DFT results

crystal  case  method  remark  isotropic ³¹P hyperfine coupling constant [MHz]  dipolar ³¹P hyperfine coupling T (A∥ = A_iso + 2T) [MHz]
gallium(III) phosphide  Ti_Ga, charge 0, spin 1/2, about D2 symmetry, nucleus: P with 4 Ga at 2.36 Å, 5.95 Å from the atom with the most spin, mean of 4 alike  PBEsol on HSE06 geometries  another electronic state than HSE06's; the isotropic part lacks core polarization; in a test radical the isotropic part was over 25% off the all-electron value  -2.00  -0.58